DFT results

Within HSE06 on r2SCAN geometries, an O atom (bonded to 1 In, 1 Ga and 2 Zn; to 1 In, 1 Ga and 1 Zn without the defect; 3.69 Å from the defect) at an O vacancy holding one H (charge +1; as H on metal; the missing O was bonded to 1 In, 1 Ga and 2 Zn; nearest metals Zn at 1.7 Å, Zn at 1.8 Å, Ga at 2.1 Å, In at 3.0 Å and Zn at 3.2 Å) in amorphous phase of InGaZnO4 (3 K/ps quench) (remark: such values missed their lab check; a learned potential made the glass; includes a lasting rearrangement of the glass) is found to have a ¹⁷O C_Q of 2.01 MHz.